DFT results

When HfCl4 adsorbed on a full inhibitor layer of trimethoxy(propyl)silane (bound by Si(nPr)(OMe)3 → SiC6H15O3* + ½ H2; 1.9 per nm²), less one molecule per cell, on clean Ru(0001) (1.57 nm² cell) is calculated with r2SCAN+rVV10, the shortest distance from the molecule's Cl to the surface's Ru is 2.48 Å, the shortest distance from the molecule's Hf to the surface's Ru is 2.54 Å, the height of the precursor's Hf above the undisturbed layer's top heavy atom is -3.0 Å and the net Bader charge of the adsorbed molecule is -0.54 e.